HfZr3S8 (space group P2/m) by HSE06+D3(BJ) -> calculated widest DOS gap near the Fermi level E_F 1.404 eV, calculated E_gap (HOMO-LUMO) 1.404 eV
dicalcium cuprate (Ca₂CuO₃) (space group Immm, orthorhombic), O-site As (next to 1 Cu), 1-in-15 replacement by PBEsol+DMFT -> largest persistent d-electron local moment in the paramagnet 0.018 μB, largest unscreened (instantaneous) d-shell local moment 0.570 μB
cotunnite hafnium dioxide, Hf-site Sr, 1-in-16 replacement by MS0 (remark: doubtful: it includes the strain energy of another functional's geometry) -> ΔE_sub 7.00 eV
Hg₃STe₂ (space group Imm2, orthorhombic) by PET-OMat-S (machine-learned potential) -> formation enthalpy -0.14 eV atom⁻¹
Sb2S2Te (space group R3m), Ge substituting for Sb (next to 3 S and 3 Te), 1 in 14 by rVV10 -> ΔE_sub 0.35 eV
(0 1 0)-oriented FLaO₃Se surface (space group P2₁/m, monoclinic), t_film = 14.7 Å by HSE06 hybrid DFT (remark: doubtful: the cells may differ in a second way, such as a distortion that only some of them made, so their differences needn't come from the stated change) -> VBM depth below vacuum 7.37 eV
Co₄CuNi₃Pt₂ (space group Cm, monoclinic) by PET-OMat-S (machine-learned potential) -> isotropic aggregate V_S 2.544 km s⁻¹, Debye temperature Θ_D from the average sound velocity 369.9 K
Y7ScO12 (space group Pm) by DFT-LDA (remark: doubtful: it includes the strain energy of another functional's geometry) -> mixing energy relative to Sc₂O₃ and Y₂O₃ in the Pnma structure 29.10 meV atom⁻¹
Ag₂Ni₁₀Sb₃Zn (space group P4mm, tetragonal), dopant pair: middle by BEEF-vdW (remark: doubtful: it includes the strain energy of another functional's geometry) -> binding energy E_b of the defect pair (negative for attraction) -0.918 eV
AlCoIrMg (space group F4̄3m, cubic), Co-site Rh, 1-in-8 replacement by HSE06 hybrid DFT -> electronic DOS in a window of about ±0.4 eV centered on the Fermi energy 0.248 states/eV per atom
LaPtNiAl (space group R3m), neutral Ni interstitial, 32-atom cell by vdW-DF2 -> electronic DOS in a window of about ±0.4 eV centered on the Fermi energy 0.594 states/eV per atom
ordered Sr₁.₅Ca₀.₅Au₃Ag (space group F222, orthorhombic) by r2SCAN meta-GGA -> average distance from Ca to its 12 nearest neighbors 3.315 Å
BaPdAg2Ga4 (space group R-3m), Li substituting for Pd, 1 in 4 by r2SCAN meta-GGA -> ΔE_sub 0.50 eV
(1 0 0)-oriented F₆NaPdTl₂ surface (space group I4/mmm, tetragonal), t_film = 8.9 Å by HSE06 hybrid DFT -> electronic DOS in a window of about ±0.2 eV centered on the Fermi energy 0.493 states/eV per atom
(0 1 0)-oriented AsHgSbSn₃ surface (space group P2₁/m, monoclinic), t_film = 8.2 Å by r²SCAN+D3(BJ)-ATM -> vacuum work function 4.28 eV
YRhPtSi2 (space group Cmme) by r2SCAN meta-GGA -> lattice parameter along the a axis 5.809 Å, b-axis lattice constant 5.810 Å, c lattice constant 9.914 Å